Crystal; System; Method; Remark; k_iz (Maxwellian, T_e = 2 eV) [m³/s]; k_iz (Maxwellian, T_e = 3 eV) [m³/s]; k_iz (Maxwellian, T_e = 5 eV) [m³/s]; k_iz (Maxwellian, T_e = 10 eV) [m³/s]
gaseous SiF3O; name: trifluorosiloxy radical; binary-encounter-Bethe (BEB) theory on G0W0 levels//ωB97X-D3(BJ); not checked against measurements; 1.2e-17; 2.3e-16; 3e-15; 2.6e-14